Computed values

HSE06 ΔSCF on r2SCAN geometries gives the Si-N pair (Si_Ga–N_O) in IGZO [P2/m, No. 10] (Ga and Zn ordered in rows, charge +2, on the O site with 2 Ga at 1.90 Å and 2 Zn at 1.99 to 2.34 Å, atom: O with 1 N at 1.59 Å, 1 Si at 1.82 Å and 1 In at 2.24 Å, 1.6 Å from the defect) (remark: such values missed their lab check) an O 1s binding energy shift with respect to the corresponding site in the pristine bulk of 2.09 eV and an O 1s core-level binding energy shift relative to the average over O sites in the perfect crystal of 1.99 eV.